Computed values

crystal, space group, case, functional, lowest optical phonon at the zone centre (negative if imaginary) [cm⁻¹], mean lattice thermal conductivity at 300 K [W/(m K)], lattice thermal conductivity across the c axis at 300 K [W/(m K)], lattice thermal conductivity along the c axis at 300 K [W/(m K)], mean lattice thermal conductivity at 300 K with a single isotope of each element [W/(m K)]
Al3P2As, P3m1, 1 GPa, DFT-PBEsol, 73.71, 46.35, 52.13, 34.79, 46.35